crystal; space group; method; remark; net spin moment [μ_B/atom]
IrZrS4; P2/m; r2SCAN+rVV10; -; 0.00
Ta3TiN6; Cmcm; r2SCAN meta-GGA; -; 0.00
Ru2Tb2O7 pyrochlore; -; r2SCAN+U; "4f moments left out; the magnetic order is undecided"; 0.00
PtOF2; Pbcn; r2SCAN+rVV10; -; 0.00